DFT results

When interstitial C near the interface of nitrided SiO2 on the polar faces of 4H-SiC (0.6 Å into the amorphous SiO2 from interface 2, the C face, (000-1), of 4H-SiC against nitrided SiO2, bonded to 2 C at charge +2, bonded to 1 C + 3 Si at charge -2) is calculated with HSE06 (remark: one site in one model; includes a wider rearrangement of the stack; its rebonding leaves an atom further out short of a bond; the defect moves or rebonds away from this site; not converged with the cell's size; its depth differs with its charge; this method missed its lab check), the effective correlation energy U_eff at charge state +1 is 2.78 eV, the effective correlation energy U_eff at charge state 0 is 2.58 eV and the effective correlation energy U_eff at charge state -1 is 0.50 eV. When oxygen vacancy near the HfO2/Ge(001) interface (0.2 Å into the amorphous HfO2 from interface 2, the lower (001) face of Ge against HfO2, at a site bonded to 2 Ge + 1 Hf) is calculated with HSE06 (remark: one site in one model; includes a wider rearrangement of the stack; the carrier is trapped on other atoms nearby; this method missed its lab check), the effective correlation energy U_eff at charge state 0 is 2.21 eV. When interstitial O near the interface of SiO2 on Si(111) (2.9 Å into the amorphous SiO2 from interface 1, bonded to 1 O + 1 Si at charge 0, bonded to 2 Si at charge -2) is calculated with TASK (remark: one site in one model; includes a wider rearrangement of the stack; the same calculation in HSE06 missed its lab check), the effective correlation energy U_eff at charge state -1 is -1.45 eV. When interstitial H near the interface of orthorhombic Hf0.5Zr0.5O2(100) on amorphous Al2O3 (0.9 Å into the orthorhombic Hf0.5Zr0.5O2 from interface 2, bonded to 1 O at charge +1, bonded to 1 Al + 1 Hf + 1 Zr at charge -1) is calculated with HSE06 (remark: one site in one model; the H stays a proton, with its electrons on the stack's own atoms; this method missed its lab check), the effective correlation energy U_eff at charge state 0 is -2.52 eV. We ran HSE06 on Ti on Hf's site near the interface of monoclinic HfO2(001) on amorphous SiO2 (0.8 Å into the monoclinic HfO2 from interface 2, at a site bonded to 7 O) (remark: one site in one model; a lower electronic state wasn't relaxed; this method missed its lab check) and found that its effective correlation energy U_eff at charge state -1 is 1.82 eV. We ran r²SCAN on a near-interface Si vacancy in SiO2/Si0.75Ge0.25(110) with the Si0.75Ge0.25 strained to match Si (0.8 Å deep in Si0.75Ge0.25 from interface 2, site coordinated by 1 O and 3 Si) (remark: one site in one model; includes a wider rearrangement of the stack; its rebonding leaves an atom further out short of a bond; not converged with the cell's size; the same calculation in HSE06 missed its lab check) and found that its effective correlation energy U_eff at charge state 0 is 1.73 eV. We ran r²SCAN on interstitial hydrogen close to the interface between HfO2 and GaN(0001) (1.1 Å into the amorphous HfO2 from interface 1, the Ga face, (0001), of GaN against HfO2, bonded to 1 O at charge +1, bonded to 1 Ga + 1 Hf at charge -1) (remark: one site in one model; the H stays a proton, with its electrons on the stack's own atoms; its depth differs with its charge; the same calculation in HSE06 missed its lab check) and found that its effective correlation energy U_eff at charge state 0 is -3.59 eV. When Sb on the Si site near the interface of Si4O5N2 on Si(001) (1.2 Å from interface 2 in a-Si4O5N2, coordinated by 1 N and 3 O) is calculated with r²SCAN (remark: one site in one model; not converged with the cell's size; the same calculation in HSE06 missed its lab check), the effective correlation energy U_eff at charge state 0 is 0.22 eV. We ran TASK on the Ga_As centre near the interface of Al2O3-capped In0.5Ga0.5As(110) (depth 9.1 Å into In0.5Ga0.5As from interface 2 (bottom In0.5Ga0.5As(110)/Al2O3 interface), bonded to 2 Ga and 2 In) (remark: one site in one model; the same calculation in HSE06 missed its lab check) and found that its effective correlation energy U_eff at charge state +1 is 0.18 eV, its effective correlation energy U_eff at charge state 0 is 0.62 eV and its effective correlation energy U_eff at charge state -1 is 0.26 eV. When missing O atom near the interface of amorphous La2O3 with amorphous HfO2 (1.2 Å from interface 1 in a-La2O3, coordinated by 1 Hf and 3 La) is calculated with r²SCAN (remark: one site in one model; the same calculation in HSE06 missed its lab check), the effective correlation energy U_eff at charge state 0 is 0.61 eV and the effective correlation energy U_eff at charge state -1 is 0.25 eV. When near-interfacial oxygen vacancy in the HfO2/GaAs(110) system (located 4.2 Å into the amorphous HfO2 film from interface 1, the upper (110) GaAs surface, bonded to 4 Hf atoms) is calculated with HSE06 (remark: one site in one model; includes a wider rearrangement of the stack; this method missed its lab check), the effective correlation energy U_eff at charge state -1 is 0.40 eV. When near-interfacial O_i defect in an a-HfO2/a-InGaZnO4 stack (at a depth of 5.5 Å in amorphous HfO2 from interface 2, bonded to 2 Hf + 1 O for q = +2 and to 3 Hf for q = -2) is calculated with r²SCAN (remark: one site in one model; the defect moves or rebonds away from this site; not converged with the cell's size; its depth differs with its charge; the same calculation in HSE06 missed its lab check), the effective correlation energy U_eff at charge state -1 is -0.35 eV. We ran HISS on interstitial H near the interface of SiO2 on relaxed Si0.25Ge0.75(001) (2.8 Å into the amorphous SiO2 from interface 2, bonded to 1 Ge at charge +1, bonded to 1 H at charge -1) (remark: one site in one model; the defect moves or rebonds away from this site; its depth differs with its charge; the same calculation in HSE06 missed its lab check) and found that its effective correlation energy U_eff at charge state 0 is 0.12 eV. When interstitial hydrogen close to the interface between Al2O3 and Al0.25Ga0.75N(0001) (Al0.25Ga0.75N side of interface 2, 0.9 Å in, N face (000-1) against Al2O3, bonds to 1 N when q = +1, to 2 Al when q = -1) is calculated with TASK (remark: one site in one model; the H stays a proton, with its electrons on the stack's own atoms; its depth differs with its charge; the same calculation in HSE06 missed its lab check), the effective correlation energy U_eff at charge state 0 is -3.08 eV. We ran r²SCAN on near-interfacial O_i defect in an a-ZrO2/a-Al2O3 stack (at a depth of 2.7 Å in amorphous ZrO2 from interface 1, bonded to 1 Al + 1 O for q = +2 and to 3 Al for q = -2) (remark: one site in one model; includes a wider rearrangement of the stack; the defect moves or rebonds away from this site; not converged with the cell's size; its depth differs with its charge; the same calculation in HSE06 missed its lab check) and found that its effective correlation energy U_eff at charge state 0 is 0.98 eV and its effective correlation energy U_eff at charge state -1 is -0.53 eV. We ran HISS on near-interfacial O_i defect in an a-HfO2/a-Al2O3 stack (depth of 1.5 Å in amorphous Al2O3 from interface 1, 2 O neighbor(s) in charge state +2, 2 Al and 1 Hf neighbor(s) in charge state -2) (remark: one site in one model; not converged with the cell's size; the same calculation in HSE06 missed its lab check) and found that its effective correlation energy U_eff at charge state 0 is 2.91 eV and its effective correlation energy U_eff at charge state -1 is -1.79 eV. When near-interfacial O_i defect in an a-Al2O3/a-SiO2 stack (distance to interface 2 = 0.9 Å, in a-Al2O3, CN(Al) = 4 at q = +2, CN(Al) = 4 at q = -2) is calculated with HSE06 (remark: one site in one model; the defect moves or rebonds away from this site; a charge may be bound only by the small cell; this method missed its lab check), the effective correlation energy U_eff at charge state -1 is -0.56 eV. When an O vacancy near the interface of GeO2 on Ge(001) (4.8 Å into the amorphous GeO2 from interface 1, at a site bonded to 2 Ge) is calculated with TASK (remark: one site in one model; the same calculation in HSE06 missed its lab check), the effective correlation energy U_eff at charge state 0 is 1.76 eV.